Simulation summary

Pt(111) (clean) vs. a-SiO2 (4.1 OH nm⁻²), initial uptake of MoCl5 after the inhibitor trimethoxy(propyl)silane (100 Pa; a full layer wherever it stays), precursor at 10 Pa
functional: transition-state theory on rev-vdW-DF2//r²SCAN+rVV10 (no better than guessing on published processes)
remark: this method missed its lab check on sticking probabilities; first steps on ideal surfaces, not a film's selectivity; one patch of a glass that a learned potential made; the slab has a lower form; this approach missed its lab check on selectivity; uptake on Pt(111) is rough; uptake on SiO2 may be too low
log10 of the uptake rate ratio of Pt(111) to SiO2 at 250 °C: 2.0
log10 of the uptake rate ratio of Pt(111) to SiO2 at 400 °C: 2.5